When hexagonal Cu1 Rh1 [#194] (constrained to the CoCu lattice) is calculated with PBE, the average nearest-neighbor distance is 2.493 Å and the mean distance between the rhodium site and the 12 closest atoms is 2.531 Å.

We ran PBE on rhombohedral Co1 Te2 Zn1 [#160] and found that its magnetic moment is 0.43 μB per atom.

We ran PBEsol on monoclinic Hf1 O7 Si1 Y2 [#8] and found that its average electron effective mass is 0.47 m0.

We ran optB88-vdW on hexagonal NiSe [P63/mmc] and found that its ΔE_f is -0.25 eV atom⁻¹. Experiment gives NiSe (phase not stated) a formation enthalpy of -14.7 kcal/mol (precipitated).

When trigonal Ge2 Si1 [#164] is calculated with HSEsol, the calculated lowest direct bandgap is 1.178 eV.

When hexagonal Co1 Zn1 [#187] (ε_biax = +2.25% in the (0001) plane) is calculated with r2SCAN, the magnetic moment is 0.85 μB per atom.

We ran GLLB-SC on monoclinic yttrium tantalate [#4] and found that its hole effective mass (harmonic mean over directions) is 2.244 m0.

When trigonal As2 Ga2 In1 Sb1 [#156] is calculated with PBEsol+D3(BJ), the average volume per atom is 25.8 Å³ per atom.